Computed values

According to r2SCAN, InPS4 [#82] has a mean Bader charge on indium atoms of 1.35 e, a mean Bader charge on phosphorus atoms of 1.57 e and a mean Bader charge on sulfur atoms of -0.73 e. At the r2SCAN level, Sr2Ca3Si7 (strontium calcium silicide) [#189] shows a product of resistivity and electron mean free path along the least favourable axis of 154 ×10⁻¹⁶ Ω m². At the r2SCAN level, the La-Y-Cu compound LaYCu3 [#63] shows a C11 of 80.7 GPa, a C12 of 56.2 GPa, a C13 of 54.2 GPa, a C22 of 93.1 GPa, a C23 of 78.7 GPa and a C33 of 97.2 GPa. At the r2SCAN+rVV10 level, C14H19NO4 [#2] shows an electron effective mass at 18° from [1−10] of 2.5 m_0 and an electron effective mass at 20° from [110] of 5.9 m_0. At the r2SCAN level, Rb2Ag2PdCl6 (rubidium silver palladium chloride) [#12] shows a r2SCAN band gap before spin-orbit correction of 1.66 eV. At the r2SCAN level, MoO8P2 [#62] shows an average electron effective mass of 1.30 m_0. At the r2SCAN level, the Mg-Zr-Ni compound MgZr3Ni8 [#160] shows an electric field gradient (EFG) V_zz at magnesium nuclei of 0.04 ×10²¹ V/m², an asymmetry parameter η of the Mg EFG tensor of 0.00, an abs(C_Q) for Mg of 0.205 MHz and a Mg NQR frequency ν_NQR (highest line) of 0.062 MHz. According to r2SCAN, the Ba-Rh-Sn compound BaRh2Sn2 [#129] has a CIELAB lightness L* of 79, a CIELAB red-green coordinate a* of -4, a yellowness (b*) of 8 and a metric chroma C*_ab of 8. At the r2SCAN level, CaIn2F8 (calcium indium fluoride) [#12] (remark: elastically unstable) shows a C44 of 20.7 GPa, a C55 of 49.1 GPa, a C66 of -2.3 GPa, a C15 of -6.0 GPa, a C25 of -9.1 GPa and a C35 of -13.0 GPa. According to r2SCAN, Bi4FeS7 [C2/m] has a rate of change of the band gap with pressure of 7.6 meV/GPa, a calculated dE_g/d ln V of -0.29 eV, a calculated derivative of the smallest direct gap with respect to ln V of -0.92 eV, a volume scaling exponent of the magnetic moment of 0.07 and a bulk modulus under hydrostatic loading of 37.4 GPa. According to r2SCAN, the W-Co-Pt compound WCoPt14 [#123] has a calculated band gap with SOC of 0.00 eV. According to r2SCAN, Ti5MnFe4 [P4/mmm] has a compression modulus of 176 GPa. At the HSE06 level, B2BaO6Pu [#148] shows a calculated lowest direct bandgap of 2.90 eV. According to r2SCAN+rVV10, Am2CePo3 [#71] has a mean Ce Bader volume of 24.9 Å^3, a mean Am Bader volume of 25.7 Å^3 and a mean Po Bader volume of 45.8 Å^3. According to r2SCAN shifted to the HSE06 gap, RbTl2Al3F12 (rubidium thallium aluminum fluoride) [#166] has an ordinary index n_o at 589 nm (E ⊥ c) of 1.57 and a refractive index at 589 nm for light polarized along c of 1.56. At the r2SCAN+rVV10 level, PdTe2 (palladium ditelluride) [#12] shows a reflectivity (450 nm) of 58 %, a reflectivity (550 nm) of 64 %, a reflectivity (633 nm) of 66 % and a reflectivity (650 nm) of 65 %.